We ran HSE06 on Al on Si's site next to N on O's site in alpha-quartz SiO2 (P3221) (charge 0, spin 1, about C1 symmetry, nucleus: O with 1 Si at 1.58 Å and 1 Al at 1.70 Å, 2.78 Å from the atom with the most spin) and found that its oxygen-17 hyperfine interaction tensor eigenvalue closest to zero is -1.49 MHz, its ¹⁷O principal hyperfine coupling constant (middle by magnitude) is -1.79 MHz, its ¹⁷O principal hyperfine coupling constant (largest in magnitude) is -7.34 MHz and its A_iso^core(¹⁷O) is 1.45 MHz.
When an O vacancy–F complex near the amorphous Al₂O₃/bixbyite In₂O₃(001) interface (located in bixbyite-type In₂O₃ at a distance of 7.3 Å from interface 1) is calculated with HISS (remark: one site in one model; shallow levels aren't counted), the stable charge state across the band gap of bixbyite In₂O₃ is 1 e.
When gaseous Nb(NH2)⁻ (quartet, anion of: amidoniobium) is calculated with ωB97X-D3(BJ), the harmonic frequency ω_1 (of 6 modes, lowest first) is 387 cm-1, the harmonic frequency ω_2 (of 6 modes, lowest first) is 491 cm-1, the harmonic frequency ω_3 (of 6 modes, lowest first) is 584 cm-1, the harmonic frequency ω_4 (of 6 modes, lowest first) is 1543 cm-1, the harmonic frequency ω_5 (of 6 modes, lowest first) is 3501 cm-1 and the harmonic frequency ω_6 (of 6 modes, lowest first) is 3590 cm-1.
When orthorhombic Zr₃Cu₄Si₄ (Immm, No. 71) (r2SCAN-relaxed structure, a < b < c) is calculated with r2SCAN, the average carrier speed at the Fermi level is 4.44 ×10⁵ m/s.
We ran ωB97M-V//ωB97X-D3(BJ) on the gas-phase dissociative ionization e⁻ + Si(NMe2)(OH) → Si(NMe2)⁺ + OH + 2 e⁻ (remark: not checked against measurements) and found that its thermochemical reaction threshold ΔE(0 K) is 11.44 eV.
We ran HSE06 on Hg on Hf's site in monoclinic HfO2 (P21/c) (net spin 1 μB at charge -3 and 0 μB at charge -4, in a metastable form at charge -3) (remark: one charge is never the lowest (negative U); it has rearranged away from the named sites; the host also self-traps holes; such values missed their lab check) and found that its full width at half maximum of the emission band at 0 K for hole capture at charge -4 is 0.45 eV.
When a Ga atom (neighbours O at 1.81, 1.85 and 1.94 Å; nearest metal Ga at 2.97 Å; 1.79 Å from the defect) with the most spin in its sphere at an O vacancy holding two H (charge +1; as H2; the missing O was bonded to 1 In and 2 Ga; nearest metals Ga at 1.8 Å, In at 2.1 Å, Ga at 3.0 Å, Ga at 3.0 Å and Ga at 3.2 Å) in In-Ga-O in the amorphous phase (In:Ga at. ratio 1:1) is calculated with r2SCAN (remark: not checked against measurements; a learned potential made the glass; it may ionize in a larger cell; this method's Ga and In couplings were 30 to 70% too small in two measured radicals; the isotropic part lacks core polarization; this form is never the stable one in HSE06), the a_iso for ⁶⁹Ga is 1839 MHz, the smallest-magnitude ⁶⁹Ga A-tensor principal value is 1783 MHz, the intermediate-magnitude principal component of the gallium-69 hyperfine interaction is 1784 MHz and the ⁶⁹Ga HFC tensor principal value of greatest magnitude is 1949 MHz.
When CCHCHCHC* dissociation into CHCHC* and CHC* on Ru(101̄1) is calculated with rev-vdW-DF2 (remark: not checked against measurements), the energy of reaction with all species adsorbed separately is 0.07 eV.
When bis(tert-butylimido)bis(dimethylamido)molybdenum adsorbed on a full inhibitor layer of pyridine (bound by pyridine → C5H4N* + ½ H2; 4.6 per nm²), less one molecule per cell, on clean molybdenum (110) surface (simulation cell cross-section 1.54 nm²) is calculated with rev-vdW-DF2//r2SCAN+rVV10 (remark: not checked against measurements; its electronic state is in doubt), the E_ads of the molecule (negative = bound) is -0.79 eV.
When the reaction Ru(dmbd)(CO)3 → Ru(dmbd)(CO)2* + CO* (Ru(dmbd)(CO)3 = tricarbonyl(2,3-dimethylbutadiene)ruthenium) at a full inhibitor layer of butanethiol (bound by BuSH → C4H9S* + ½ H2; 6.1 per nm²) on clean copper (111) surface (10 Pa gas pressure, 1.48 nm² cell) is calculated with transition-state theory on optB88-vdW//r2SCAN+rVV10 (remark: not checked against measurements; a surface atom is drawn up, over an unknown barrier; from a constrained structure, not a true saddle; with estimated vibrations), the Arrhenius activation energy referenced to the adsorbed state at 250 °C is 4.40 eV, the log10 of the first-order rate constant for reaction of the adsorbed species, in s⁻¹, at 250 °C is -31.3 and the log10 of the reaction probability at 250 °C is -45.2.
When the gas-phase dissociative electron attachment e⁻ + WO2(OiPr)2 → WO(OiPr)2 + O⁻ is calculated with r2SCAN-D4//ωB97X-D3(BJ) (remark: not checked against measurements), the thermochemical reaction threshold ΔE(0 K) is 5.83 eV.
We ran r2SCAN-D4//ωB97X-D3(BJ) on the gas-phase dissociative ionization e⁻ + Zn(OiPr) → Zn⁺ + OiPr + 2 e⁻ (remark: not checked against measurements) and found that its thermochemical reaction threshold ΔE(0 K) is 10.78 eV.
We ran HSE06-D3(BJ)//r2SCAN+rVV10 on the reaction [C2H5O]* + Ru(EtCp)2 → EtCp* + [C2H5O]Ru(EtCp) (Ru(EtCp)2 = bis(ethylcyclopentadienyl)ruthenium) at a full inhibitor layer of ethanol (bound by EtOH + OH* → C2H5O* + H2O; 4.5 per nm²), less one molecule per cell, on hydroxylated m-ZrO₂(1̄11) slab carrying 4.5 bridging OH per nm² (simulation cell cross-section 1.33 nm²) (remark: not checked against measurements; a higher saddle may lie on the way; from a constrained structure, not a true saddle; the constraint may raise the top) and found that its apparent barrier (transition state vs. separated reactants) is 3.11 eV and its barrier height measured from the adsorbed state is 4.12 eV.
We ran r2SCAN-D4//ωB97X-D3(BJ) on electron ionization of gaseous CF₂CFCF₂ with neutral loss of C₂F₃ to leave CF₂⁺ and 2 free electrons (parent molecule: pentafluoroallyl radical) (remark: not checked against measurements) and found that its thermochemical reaction threshold ΔE(0 K) is 14.55 eV.
When an O atom (neighbours Ga at 1.84 Å (which has 4 O), Zn at 1.91 Å (4 O), Zn at 1.91 Å (4 O); 3.47 Å from the defect) at an O vacancy holding one H (charge -1; as H on metal; the missing O was bonded to 2 Ga and 1 Zn; nearest metals In at 2.0 Å, In at 2.1 Å, In at 2.4 Å, Ga at 2.8 Å and Ga at 3.5 Å) in amorphous InGaZnO4 is calculated with r2SCAN (remark: such values missed their lab check; a learned potential made the glass; it may ionize in a larger cell; metals trap two of the electrons, and in HSE06 such forms are almost never as stable as charge +1), the ¹⁷O QCC (C_Q) is 4.54 MHz and the asymmetry ηQ of the quadrupole coupling tensor is 0.67.
When the SiHOH* ⟶ OH* + SiH* dissociation on the mixed Ru/Si-terminated (110) facet of RuSi (CsCl type) is calculated with r2SCAN+rVV10//rev-vdW-DF2 (remark: the same calculation in rev-vdW-DF2 missed its lab check), the reaction barrier measured from the adsorbed reactant is 1.37 eV.